Cs2PtP2 (Cmcm, #63), temperature: 300
functional: Boltzmann equation in PET-MAD, on a structure that the potential relaxed and DFT didn't
share of the lattice thermal conductivity that is tunnelling between modes at 300 K by the Boltzmann equation in a learned potential: 20 %
share of the heat-carrying phonons' scattering that is by four-phonon collisions at 300 K by the Boltzmann equation in a learned potential: 16 %
free path beyond which half of the heat is carried at 300 K by the Boltzmann equation in a learned potential: 7.4 nm

Na2Sr3O4 (R-3m, #166)
functional: r2SCAN+rVV10
magnetic moment: 0.0 μB/atom